a-WO3 with 4.1 OH/nm² (W native oxide model), reaction OH* + EtOH → OEt* + H2O (EtOH = ethanol), in-plane cell area 1.46 nm²; r2SCAN+rVV10 (remark: one patch of a glass that a learned potential made); length of the W-O bond created by the reaction, measured in the product: 1.84 Å
clean w-ZnO(10-10), reaction WF6 → WF5* + F* (dissociative adsorption), in-plane supercell area 1.34 nm²; r2SCAN+rVV10; W-O internuclear distance across the new bond in the optimized product structure: 1.81 Å; F-Zn internuclear distance across the new bond in the optimized product structure: 2.09 Å